crystal & space group & method & result \\
\hline
RbSO2F & P21/m & r2SCAN & E$_{form}$ -1.92 eV/atom \\
Au$_2$ZnGa & P4/mmm & r2SCAN & imaginary part of the dielectric constant due to interband transitions at 3 eV 8.7; imaginary part of the dielectric constant due to interband transitions at 5 eV 4.1 \\
C$_4$H$_{10}$N$_3$O$_5$P & P$\bar{1}$ & r2SCAN+rVV10 shifted to the HSE06 gap & long-wavelength refractive index 1.64; optical dielectric constant 2.68; refractive index at 589 nm 1.67; long-wavelength Δn 0.288; birefringence at 589 nm 0.317; Abbe number (ν$_d$) 28 \\
Ba3CuOs2O9 & C2/m & r2SCAN & E$_{form}$ -1.99 eV/atom \\
La$_4$RhInGe$_4$ & C2/m & r2SCAN & bulk modulus K 70 GPa \\
Sc2ZrRu5Si2 & P4/mbm & r2SCAN & 400–700 nm absorption cross section per volume of a sphere in water in the small-particle limit 9.5 μm²/μm³; 700–1350 nm absorption cross section per volume of a sphere in water in the small-particle limit 5.8 μm²/μm³ \\
In$_4$GeS$_3$ & Pmmn & r2SCAN+rVV10 & E$_{form}$ -0.41 eV/atom \\
Zr$_9$W$_4$B & P6$_3$/mmc & r2SCAN & 400–700 nm absorption cross section per volume of a sphere in water in the small-particle limit 12 μm²/μm³; 700–1350 nm absorption cross section per volume of a sphere in water in the small-particle limit 3.9 μm²/μm³ \\